Computed values

transition-state theory on rev-vdW-DF2//r2SCAN+rVV10 predicts that tricarbonyl(2,3-dimethylbutadiene)ruthenium adsorbed on OH-terminated amorphous Al₂O₃ (7.2 OH nm⁻²) (in-plane cell area 1.11 nm², pressure of the gas 10 Pa) (remark: not checked against measurements; one patch of a glass that a learned potential made; the slab has a lower form) has a log10 of the equilibrium fractional coverage by the intact molecule, ignoring reactions (250 °C) of -6.9.